Calculated properties

Calculations on RuPSe (P21/c) with evGW0 yield a computed band gap of 1.6 eV.
Calculations on YCuSe2 (C2/m) with HSE06 yield a magnetic moment of 0.0 μB per atom.